DFT results

amorphous multicomponent oxide with In, Ga and Zn cations in a mole ratio of 1:3:2, Ga atom (bonded to 5 O; 3.91 Å from the defect) at an O vacancy (charge 0; the missing O was bonded to 2 In, 1 Ga and 1 Zn; nearest metals In at 1.4 Å, Ga at 1.6 Å, In at 2.5 Å, Zn at 2.6 Å and Ga at 3.7 Å)
functional: DFT (r2SCAN)
remark: such values missed their lab check; a learned potential made the glass; the sign means little, as η is near 1
gallium-71 quadrupolar coupling C_Q: -10.8 MHz
EFG asymmetry parameter η: 0.90

reduced-density amorphous InGaZnO4 (ρ = 5.24 g cm⁻³), Ga atom (neighbours O at 1.88, 1.88 and 1.88 Å; H at 1.67 Å; nearest metal In at 3.07 Å; 1.67 Å from the defect) at an O vacancy holding one H (charge +1; as H on metal; the missing O was bonded to 1 In, 2 Ga and 1 Zn; nearest metals Ga at 2.0 Å, Ga at 2.0 Å, Zn at 2.1 Å, In at 2.4 Å and Zn at 3.7 Å)
functional: LAK on r²SCAN geometries
remark: such values missed their lab check; a learned potential made the glass; the structure isn't a minimum in HSE06
gallium-71 quadrupolar coupling C_Q: -11.2 MHz
EFG asymmetry parameter η: 0.78

amorphous Ga2O3, Ga atom (bonded to 4 O; 3.76 Å from the defect) at interstitial H (charge +1; as a hydroxyl; nearest metals Ga at 2.5 Å, Ga at 2.6 Å, Ga at 2.6 Å, Ga at 3.2 Å and Ga at 3.3 Å)
functional: HSE06 on r²SCAN geometries
remark: such values missed their lab check; a learned potential made the glass
gallium-71 quadrupolar coupling C_Q: -8.0 MHz

amorphous gallium zinc oxide with an atomic Ga:Zn ratio of 5:1, Ga atom (bonded to 4 O; 3.59 Å from the defect) at an O vacancy holding one H (charge +1; as H on metal; the missing O was bonded to 3 Ga; nearest metals Ga at 2.0 Å, Ga at 2.4 Å, Ga at 2.5 Å, Ga at 3.1 Å and Zn at 3.5 Å)
functional: DFT (r2SCAN)
remark: such values missed their lab check; a learned potential made the glass
gallium-71 quadrupolar coupling C_Q: -17.0 MHz
EFG asymmetry parameter η: 0.58

amorphous multicomponent oxide with In, Ga and Zn cations in a mole ratio of 1:1:2, Ga atom (bonded to 4 O; 2.52 Å from the defect) at interstitial H (charge +1; as a hydroxyl; nearest metals Zn at 2.3 Å, Zn at 2.5 Å, Ga at 2.5 Å, In at 2.9 Å and Ga at 3.0 Å)
functional: LAK on r²SCAN geometries
remark: such values missed their lab check; a learned potential made the glass
gallium-71 quadrupolar coupling C_Q: -18.5 MHz

amorphous Ga-Zn oxide (Ga:Zn = 1:2), Ga atom (bonded to 4 O; to 5 O without the defect; 3.41 Å from the defect) at interstitial H (charge -1; as H on metal; nearest metals Zn at 1.6 Å, Zn at 1.8 Å, Ga at 2.8 Å, Ga at 2.9 Å and Ga at 3.1 Å)
functional: LAK on r²SCAN geometries
remark: such values missed their lab check; a learned potential made the glass; usually not the lowest form at this charge
gallium-71 quadrupolar coupling C_Q: -12.7 MHz

amorphous In-Ga oxide (In:Ga = 1:1), Ga atom (bonded to 4 O; 3.86 Å from the defect) at an O vacancy holding one H (charge -1; as H on metal; the missing O was bonded to 3 In and 1 Ga; nearest metals In at 2.0 Å, Ga at 2.1 Å, In at 2.2 Å, In at 2.4 Å and Ga at 3.2 Å)
functional: DFT (r2SCAN)
remark: such values missed their lab check; a learned potential made the glass; it may ionize in a larger cell; metals trap two of the electrons, and in HSE06 such forms are almost never as stable as charge +1
gallium-71 quadrupolar coupling C_Q: 6.1 MHz
EFG asymmetry parameter η: 0.20

amorphous multicomponent oxide with In, Ga and Zn cations in a mole ratio of 1:2:1, Ga atom (bonded to 4 O; 3.39 Å from the defect) at an O vacancy holding one H (charge +1; as H on metal; the missing O was bonded to 3 Ga; nearest metals Ga at 1.9 Å, Ga at 2.3 Å, Ga at 2.3 Å, Zn at 2.5 Å and Ga at 3.4 Å)
functional: LAK on r²SCAN geometries
remark: such values missed their lab check; a learned potential made the glass
gallium-71 quadrupolar coupling C_Q: 9.7 MHz

amorphous Ga-Zn oxide (Ga:Zn = 2:1), Ga atom (bonded to 4 O; 3.26 Å from the defect) at an O vacancy holding one H (charge +1; as H on metal; the missing O was bonded to 3 Ga; nearest metals Ga at 1.8 Å, Ga at 2.0 Å, Ga at 2.3 Å, Zn at 3.2 Å and Ga at 3.3 Å)
functional: HSE06 on r²SCAN geometries
remark: such values missed their lab check; a learned potential made the glass
gallium-71 quadrupolar coupling C_Q: 13.7 MHz